Calculated properties

crystal, symmetry, theory, remark, magnetization M [Bohr magnetons per atom]
orthorhombic SiS₂, #72, vdW-DF-cx, -, 0.00
ZrErSbO₅, #12, r2SCAN+rVV10, 4f moments left out, 0.00
ScMg2Si2, P21/c, r²SCAN, -, 0.00
multilayer Ti₃C₂ MXene, -, r²SCAN, -, 0.00
Ru₂BaO₅, #65, r²SCAN, -, 0.00
SiP2O7, Pa-3, r²SCAN, -, 0.00
antifluorite K₂O, #225, r²SCAN, -, 0.00
Pm₄TlSe₃, #139, r2SCAN+rVV10, 4f moments left out, 0.00